First-principles data

When H2 adsorbed on disordered RuO2 layer on Ru(0001), with 3.8 OH per nm² (a model of ruthenium's native oxide), carrying the product of O-H* + MoOCl4 → O-MoOCl3* + HCl (1.57 nm² cell) is calculated with r2SCAN+rVV10 (remark: one patch of a glass that a learned potential made), the minimum interatomic distance between H of the adsorbed molecule and Mo of the substrate surface is 2.62 Å and the Bader charge of the adsorbate is 0.02 e.
When H2 adsorbed on methylated amorphous SiO2 (a model of SiOCH), with 2.8 Si-CH3 and 1.4 OH per nm², carrying the product of O-H* + Mo(MeCp)(CO)2(NO) → O-Mo(CO)2(NO)* + MeCpH (1.45 nm² cell) is calculated with r2SCAN+rVV10 (remark: one patch of a glass that a learned potential made; the slab may have a lower form), the minimum interatomic distance between H of the adsorbed molecule and Mo of the substrate surface is 2.25 Å and the Bader charge of the adsorbate is 0.02 e.